First-principles data

Sn4PbSe5 (I4/m), at a pressure of 8 GPa by HSE => volume 25 Å³ per atom
Ga3AlN2As2 (R3m), on the lattice of Ga3AlN2P2 by GGA-PBEsol (remark: without LO-TO splitting) => highest zone-center phonon frequency 711 cm⁻¹
GeTe3 (P4/mmm) by LDA => formation energy 0.0 eV per atom
Li2BeSnS4 (I-4), on the lattice of Li2BeSnSe4 by GGA-PBEsol => lowest optical phonon at the zone centre (negative if imaginary) 123.3 cm⁻¹, mean electronic relative permittivity 5.036, long-wavelength refractive index (mean over directions) 2.244, birefringence (extraordinary less ordinary index) 0.134